AlCl adspecies on the Al termination of NiAl(100) | RPBE//rev-vdW-DF2 (remark: the same calculation in rev-vdW-DF2 missed its lab check) | E$_{ad}$ (negative = bound) -2.47 eV | formation energy relative to Al(s), HCl(g) and H$_2$(g) -2.14 eV
bare β-Si3N4(0001), Si atom (in C6H14NSi; bonded to 2 H and N, and to N of the surface) of reacted SiH3(NiPr2) (split into C6H14NSi (on N and Si), H (on Si) and 2 × H (on N)), coverage 0.67 per nm² | HSE06 ΔSCF on r2SCAN+rVV10 geometries (remark: its lab check passed, but had no case like this; the surface is metastable, as it has a lower form; other products may be lower) | Si 2p3/2 binding energy (referenced to the vacuum level of the adsorbate-free surface, calibrated to one measured line) 106.52 eV | Si 2p3/2 chemical shift referenced to the substrate's own Si 2p3/2 line -0.29 eV
the reaction HCOOH* → HCOO* + H* on Ru(0001) precovered with 2.0 CH2CHCHCH2 per nm², 1.02 nm² cell | rev-vdW-DF2 | O–H distance in the transition state, breaking bond 1.32 angstrom | rigid-slab imaginary frequency at the first-order saddle point, given as a positive number 1019 cm^-1 | net adsorbate charge at the transition state from Bader analysis -0.41 e | zero-point vibrational energy correction to the forward reaction barrier -0.16 eV
the gas-phase ligand exchange Hf(N(CH3)2)4 + BCl3 → Hf(N(CH3)2)3Cl + BCl2N(CH3)2 | transition-state theory with Eckart tunneling on r2SCAN-D4//ωB97X-D3(BJ) (remark: not checked against measurements; in ωB97M-V at 300 °C it's limited by collisions, so only an upper bound; overstated, as the saddle lies below the reactants) | log10 k at 100 °C (high-pressure limit, k in cm³ molecule⁻¹ s⁻¹) -9.6 | log10 k at 200 °C (high-pressure limit, k in cm³ molecule⁻¹ s⁻¹) -9.6 | log10 k at 300 °C (high-pressure limit, k in cm³ molecule⁻¹ s⁻¹) -9.5 | log10 k at 400 °C (high-pressure limit, k in cm³ molecule⁻¹ s⁻¹) -9.5
AlN in P63mc, (10-14) surface, wurtzite structure, 18.1 Å slab, relaxed in the 1×1 cell, cut between atomic planes 0.38 Å apart, with Al outermost on both sides, on one of the slab's two faces, for the N atom 1.09 Å below the outermost atom | r²SCAN (remark: the clean faces are a reconstruction, which may need heat to form; may depend on the slab's thickness) | z − z$_{bulk}$ (z along the outward surface normal) 0.03 angstrom | lateral displacement relative to the bulk-terminated position 0.04 angstrom | Bader charge -2.43 e | minimum N-Al distance 1.816 angstrom | site-resolved magnetic moment 0.00 μ_B
fluorinated wurtzite ZnO(10-10), with 11.9 F per nm², O atom (bonded to Ru; one of 3 alike) of intact adsorbed RuO4, coverage 0.75 per nm² | HSE06 ΔSCF on r2SCAN+rVV10 geometries (remark: its lab check passed, but had no case like this; the surface is metastable, as it has a lower form; less sure, as electrons probably drifted into a level that the hole pulls down) | O 1s binding energy (referenced to the vacuum level of the adsorbate-free surface, calibrated to one measured line) 538.58 eV | O 1s chemical shift referenced to the substrate's own O 1s line 1.33 eV
zinc blende ZnS in F$\bar{4}$3m, #216, Sb-on-Zn substitution | G0W0@r2SCAN + r2SCAN relaxation energies (remark: a charge may not be stable; an unsure finite-size correction; the host's gap may be too narrow; not converged with the cell's size; not checked against measurements) | (+3/+2) defect level above the top of the valence band 0.32 eV
perovskite cell of 8 SrZrO$_3$ units with co-substitution of 1 Zr by In and 1 O by F, 0 K clamped monodomain response, lowest-energy atomic arrangement found, zero-stress geometry in P1, axes a$_{pc}$ ≤ b$_{pc}$ ≤ c$_{pc}$ | LDA (remark: not checked against measurements) | dielectric constant along c between fields of ±1 MV/cm 31.9 | change in c-axis polarization on applying 1 MV/cm along c with the stiffer polarity 2.72 μC/cm2 | stored energy density U for a 1 MV/cm field in the less polarizable sense of the c axis 1.36 J/cm³ | induced dipole moment per unit volume at 1 MV/cm along +c or −c, whichever is dielectrically softer 2.75 μC/cm2 | stored energy density W at E = 1 MV/cm (E ∥ c, softer sense) 1.38 J/cm³
monoclinic Ga$_2$O$_3$, Ti-vacancy pair (Ti$_\text{Ga}$–V$_\text{O}$), with the Ga site 6-coordinated by O (⟨d⟩ = 2.00 Å) and the O site 3-coordinated by Ga (⟨d⟩ = 1.87 Å), net spin moment 0 μ_B at q = +1, 1 μ_B at q = 0 | HISS (remark: the pair isn't bound at some charges; this method missed its lab check) | (+1/0) defect level above the top of the valence band 3.55 eV | (+1/0) defect level below the bottom of the conduction band 1.85 eV
Al(C$_2$H$_5$)$_2$ adspecies on the Al termination of Ni$_2$Al$_3$(10$\bar{1}$1) | rev-vdW-DF2 | adsorbate net charge from Bader charge analysis -0.39 e | adsorption-induced work function change at a coverage of one adsorbate per 1.21 nm² -0.12 eV | upper end of the adsorbate's harmonic vibrational spectrum 2999 cm^-1
monoclinic ZrO$_2$ in P2$_1$/c, #14, Ti-vacancy pair (Ti$_\text{Zr}$–V$_\text{O}$), charge 0, spin 1, on the O site with 3 Zr at a mean 2.09 Å, about C1 symmetry, nucleus: Zr with 6 O at 2.03 to 2.26 Å, 3.39 Å from the atom with the most spin | HSE (remark: hardly checked against measurements for such a metal; the isotropic part is numerically unsure by about 3 MHz; the isotropic part lacks core polarization) | smallest-magnitude principal value of the ⁹¹Zr hyperfine tensor -3.44 MHz | ⁹¹Zr principal hyperfine coupling constant of intermediate magnitude -6.63 MHz | ⁹¹Zr principal hyperfine coupling constant of largest magnitude -19.7 MHz
orthorhombic MoN in Pnma, #62, Br at an interstitial site, kick-out configuration with Br on the N site, in equilibrium with 1 bar Br$_2$, provided no compound precipitates | r²SCAN (remark: not checked against measurements; the defect's cell may have distorted, which slightly raises its energy; the small cell strains the interstitial, raising its energy) | log10 of the bromine solubility (atoms per host atom) at 100 °C -113.0 | log10 of the bromine solubility (atoms per host atom) at 400 °C -65.0 | log10 of the bromine solubility (atoms per host atom) at 800 °C -42.6
amorphous In-Zn-O with In:Zn = 1:5, Zn atom (bonded to 4 O at 1.91 to 2.08 Å), undefected host, quenched structure no. 3 | LAK on r2SCAN geometries (remark: such values missed their lab check; a learned potential made the glass; the sign means little, as η is near 1) | C_Q (e²qQ/h) of ⁶⁷Zn 15.0 MHz
cubic BN (F-43m) containing 2.7×10²¹ cm⁻³ substitutional Sn on B sites (3.12% site fraction), neutral dopants in a periodic supercell, undoped r2SCAN lattice parameters | r²SCAN (remark: not checked against measurements) | average linear lattice strain if the cell were allowed to relax 1.485 % | doping-induced linear strain coefficient β (ε = βN) 5.59 Å³ | calculated strain-induced band-gap shift (dopant lattice strain only) -0.058 eV
interstitial O near the interface of amorphous Al2O3 on amorphous InGaZnO4, 1.5 Å into the amorphous InGaZnO4 from interface 2, bonded to 1 Al + 1 O at charge 0, bonded to 1 Al + 2 In at charge -2, Fermi level at the VBM of amorphous InGaZnO4, against O2 molecules | HSE (remark: one site in one model; not converged with the cell's size; not checked against measurements) | ΔE$_f$, charge state -1 2.93 eV
orthorhombic Al$_3$Ni in Pnma, #62, N-vacancy pair (N$_\text{i}$–V$_\text{Ni}$) | RPBE + defect scattering theory (remark: not checked against measurements) | average residual resistivity per at.% over crystal directions, dilute limit 41.0 μΩ cm per at.%
reaction Ni(EtCp)2* + H* → Ni(EtCp)* + EtCpH* on Ni/Si-terminated NiSi(111) precovered with 2.6 H per nm², 1.54 nm² cell, EtCpH: 1-ethylcyclopentadiene | rev-vdW-DF2 (remark: this method missed its lab check on clean surfaces' barriers; the layer rearranges into a higher form than its reference, and a lower one may exist; the barrier may be too low, as DFT didn't follow the whole path; DFT didn't follow the whole path; the saddle is mainly another motion than the bond's breaking) | E$_{act}$ vs. separately adsorbed reactants 1.14 eV
amorphous In-Ga-O with In:Ga = 1:2, O atom (bonded to 2 In and 1 Ga; 2.00 Å from the defect) at an O vacancy (charge 0; the missing O was bonded to 2 In and 1 Ga; nearest metals Ga at 1.4 Å, In at 2.1 Å, In at 2.5 Å, Ga at 2.9 Å and Ga at 3.3 Å) | r²SCAN (remark: such values missed their lab check; a learned potential made the glass) | C_Q(¹⁷O) 5.49 MHz | asymmetry parameter η of the electric field gradient tensor 0.34
hexagonal TaB$_2$ in P6/mmm, #191, O at an interstitial site, most favorable position, O 2-fold coordinated by B | r²SCAN (remark: the real crystal is probably full of vacancies, unlike this ideal one) | lowest of the three local vibrational mode energies of O (host atoms fixed) 72 meV | energy quantum of the second-highest of the three localised oxygen vibrations with the host held fixed 85 meV | highest vibrational mode energy ħω of O (host atoms fixed) 105 meV
fluorinated MgO(111), with 13.1 F per nm², lateral cell area of 1.22 nm² | HSE06-D3(BJ)//r2SCAN+rVV10 | highest occupied energy level of the slab with respect to vacuum -8.96 eV | vacuum-aligned CBM energy of the slab -1.80 eV
3R-MoS$_2$, Be-on-Mo substitution | r2SCAN+rVV10 (remark: this charge state isn't settled) | Bader charge of the Be atom in charge state -1 1.67 e | Bader charge of the Be atom in charge state -2 1.67 e | Bader charge of the Be atom in charge state -3 1.67 e
polar orthorhombic HfO$_2$ in Pca2$_1$, #29, Zr-vacancy pair (Zr$_\text{Hf}$–V$_\text{O}$), charge +1, spin 1/2, on the O site with 3 Hf at a mean 2.10 Å, about C1 symmetry, nucleus: Hf with 6 O at 2.01 to 2.22 Å, 3.92 Å from the atom with the most spin | r2SCAN on HSE06 geometries (remark: the electron may be partly the host's own) | atomic spin population (Voronoi partitioning) 0.136 electrons
W substituting for Ni at the coincidence interface of NiAl(110) with N-terminated wurtzite AlN(000-1), one solute atom per 0.93 nm², matched at 8:11 surface cells, rotated by 12.4°, AlN strained by 3.7% and -2.7% | RPBE (remark: the same calculation in r2SCAN missed its lab check; an idealized interface, with no sites tried inside the AlN; the conductor would break within itself first) | change in Griffith work of interfacial separation per solute atom (Rice-Wang, negative if embrittling), solute on the NiAl fracture surface -0.34 eV
Mo in Im-3m, O-P pair (interstitial O and P on Mo's site), 108-site supercell, 2.81 Å apart, sharing no host neighbours, O beside 5 Mo | r²SCAN | relaxation volume difference ΔΩ$_{rel}$ (pair minus sum of isolated defects) 1.7 Å³ | maximum host-atom displacement 0.35 angstrom | O Bader charge -1.24 e | minimum O-Mo distance 1.95 angstrom | P Bader charge -0.96 e | minimum P-Mo distance 2.49 angstrom